| Compound | System | Method | Remark | log₁₀ of the reaction probability per gas-surface collision at 300 °C, without blocking by the layer |
|---|---|---|---|---|
| CH3CH(CH3)OH* → CH3C(CH3)OH* + H* on Mo(110) already carrying 1.8 × 10¹⁴ CH2CHCHCH2/cm² | 1.12 nm² cell | harmonic transition-state theory on r2SCAN+rVV10//rev-vdW-DF2 | the same calculation in rev-vdW-DF2 missed its lab check on clean surfaces' barriers; the layer has a lower arrangement that the search missed; any barrier to entering the layer is left out; may be too fast, as any rise to the separated fragments isn't counted | -3.7 |